tetragonal LaSrNa2F8 (I-4m2)
functional: r2SCAN
N_4d(EF) of Sr in states/(eV·Sr atom): 0.019
N_5d(EF) of La in states/(eV·La atom): 0.010
N_4f(EF) of La in states/(eV·La atom): 0.027
N_2p(EF) of F in states/(eV·F atom): 1.08

hexagonal Ga2Zr6B (P-62m)
functional: r2SCAN
elastic constant C11: 184 GPa
elastic constant C12: 56.7 GPa
elastic constant C13: 91.6 GPa
elastic constant C33: 180 GPa
elastic constant C44: 65.1 GPa

rhombohedral PuCa4H10 (R-3m)
functional: r2SCAN
R(450 nm): 11 %
R(550 nm): 11 %
R(633 nm): 12 %
R(650 nm): 14 %

rhombohedral PrCsS2 (R-3m)
functional: r2SCAN+rVV10
effective mass of conduction electrons within the a–b plane: 0.47 m0
electron effective mass me* along the c direction: 0.62 m0

YRh12B6 (R-3m)
functional: r2SCAN
E_form: -0.41 eV atom⁻¹

trigonal AgRh2Sr6 (P-31m)
functional: r2SCAN
number of electrons in occupied 4d states per Rh atom: 9.2
barycentre of the filled part of the Rh 4d band referenced to the Fermi energy: -1.49 eV
number of electrons in occupied 4d states per Ag atom: 9.9
barycentre of the filled part of the Ag 4d band referenced to the Fermi energy: -4.99 eV

hexagonal Al6CuSi2 (P-62m)
functional: r2SCAN
mean atomic volume: 15.5 Å³ per atom

LaRhAs (P63/mmc)
functional: r2SCAN
ε2 at 3 eV excluding the intraband (Drude) term: 9.2
ε2 at 5 eV excluding the intraband (Drude) term: 8.9

monoclinic PtYSi3 (P2/m)
functional: r2SCAN
E_form: -0.82 eV atom⁻¹

monoclinic Hf5GaS8 (C2/m)
functional: r2SCAN
g(EF): 0.52 per eV per atom

tetragonal SnPt2SrGe (P4/nmm)
functional: r2SCAN
N(EF) including spin-orbit coupling: 0.41 per eV per atom

MgCo5(P2O7)4 (P1)
functional: r2SCAN+U
magnetic moment per atom: 0.00 Bohr magnetons per atom

orthorhombic Au6AgPd5 (Cmmm)
functional: r2SCAN
absorption cross section per unit volume of a small sphere in water from 400 to 700 nm: 20 μm²/μm³
absorption cross section per unit volume of a small sphere in water from 700 to 1350 nm: 5.5 μm²/μm³

monoclinic Hg2PbCs2Te4 (C2/m)
functional: r2SCAN+rVV10
b-axis electron effective mass: 0.21 m0
electron effective mass in a direction tilted 2 degrees from the a axis: 0.34 m0
electron effective mass at 2° from c*: 5.9 m0

triclinic Cr3Mg2O8 (P-1)
functional: r2SCAN+U
CBM effective mass: 4.40 m0

TaCuGa (I4/mmm)
functional: r2SCAN
mean imaginary dielectric constant ε₂ due to interband transitions at wavelengths of 800 to 2500 nm: 28